Simulation summary

Within r2SCAN, a substitutional Co impurity at the Os site (site 1 of 2) in OsSi2 (space group No. 64) (1 of 16 replaced) is found to have a calculated largest eigenvalue gap in the neighborhood of the Fermi level of 0.551 eV and a calculated E_gap (HOMO-LUMO) of 0.000 eV. Measurements on undoped OsSi2 (β-FeSi2 type, orthorhombic, Cmce) find a band gap of 1.4 eV (300 K, indirect).
Within r2SCAN, a neutral Cu-on-Ag antisite in NiAgCu2 (space group I4/mmm) (32-atom cell) is found to have an average outward movement of the atoms coordinating the defect site of -0.065 Å and a largest atomic shift in the host crystal of 0.069 Å.
ScAgSe2 (space group No. 113) was studied in PET-OMat-S (machine-learned potential), where its mean atomic volume equals 22 Å3/atom.
Within HSE06, the (101) surface of Zr4RuRh (space group P4/mmm) (12.5 Å film) (remark: doubtful: it includes the strain energy of another functional's geometry) is found to have a surface energy γ of 2.1 J/m^2.
Within BEEF-vdW, Zr6GeSb2 (10-10) (space group No. 189) (13.0 Å thick layer) is found to have a density of states N(E) averaged over approximately EF ± 0.2 eV of 0.888 states/eV per atom.
A substitutional O impurity at the N site (site 4 of 4) in In5GaN6 (space group No. 146) (1 of 12 replaced) was studied in rSCAN, where its calculated E_gap (HOMO-LUMO) equals 0.000 eV.
Within LDA, a substitutional Ge impurity at the Si site in FeAl6Si2 (space group No. 189) (1 of 6 replaced) (remark: doubtful: it includes the strain energy of another functional's geometry) is found to have a substitutional energy of 0.0 eV.
V3W5 (space group No. 229) was studied in r2SCAN, where its lattice parameter along the a axis equals 6.198 Å, its mass density equals 14.95 g/cc, its avg. NN distance rNN equals 2.684 Å and its mean W–neighbor distance (8 nearest neighbors) equals 2.684 Å.
Within PBEsol, Co2PdAu6 (space group C2/m) is found to have an incompressibility of 181 GPa.
Within HSE06, the (110) surface of HfTiNbSi6 (space group Imm2) (9.1 Å film) is found to have a calculated bandgap of 0.0 eV.
Within HSE06, Mg4Zr4ZnCd (space group No. 65) is found to have a calculated bandgap of 0.0 eV.
Within r2SCAN, Ag2CrGaF8 (0 1 0) (space group No. 65) (3.8 Å thick layer) is found to have a maximum local spin moment of 2.559 Bohr magnetons.
Within r²SCAN+rVV10, B substituting for Te (site 3 of 3) in alpha-As2Te3 (space group C2/m) (1 in 18) (remark: doubtful: it includes the strain energy of another functional's geometry) is found to have a substitutional energy of 2.8 eV.
Cd2Hg4Zn6Te5Se7 (space group No. 5) was studied in N12 (remark: doubtful: it includes the strain energy of another functional's geometry), where its energy of mixing ΔE_mix (reference states: CdHg2Zn3Se6 and CdHg2Zn3Te6, both in space group Pmm2) equals 7.192 meV/atom.
ordered RbCl0.8I0.2 (1 0 0) (space group No. 12) (6.8 Å thick layer) was studied in vdW-DF2, where its VBM depth below vacuum equals 5.2 eV.
Sc3Co2Pd (1 1 0) (space group No. 123) (4.4 Å thick layer) was studied in r2SCAN, where its WF equals 3.6 eV.
Within r²SCAN+SOC, YAu2 (0 0 1) (space group No. 139) (4.5 Å thick layer) is found to have a WF of 4.5 eV.
Within PET-OMat-S (machine-learned potential), Ga substituting for Cu in stannite Cu2ZnGeSe4 (space group I-42m) (1 in 8) is found to have a substitutional energy of 0.4 eV.
A substitutional Cd impurity at the In site (site 4 of 6) in ordered InP0.5Sb0.5 (space group No. 6) (1 of 12 replaced) was studied in rev-vdW-DF2 (remark: doubtful), where its substitutional energy equals 0.4 eV.
A neutral Li-on-Sc antisite in LiScNiSi (space group F-43m) (32-atom cell, from the pure elements) was studied in PET-OMat-S (machine-learned potential), where its defect formation energy equals 1.2 eV.
Hf3Ta2C5 (space group No. 12) was studied in MS1, where its density of states N(E) averaged over approximately EF ± 0.4 eV equals 0.250 states/eV per atom.
Neutral As on the Sn site in SnSi2As4 (space group No. 111) (28-site supercell) was studied in LDA, where its calculated E_gap (HOMO-LUMO) equals 0.000 eV.
Within HISS, Ti3Nb2CN4 (space group No. 107) is found to have a density of states N(E) averaged over approximately EF ± 0.4 eV of 0.297 states/eV per atom.
A neutral Ti interstitial in Ti4C2AsP (space group P-6m2) (32-atom cell) was studied in r²SCAN+D3(BJ), where its density of states N(E) averaged over approximately EF ± 0.4 eV equals 0.400 states/eV per atom.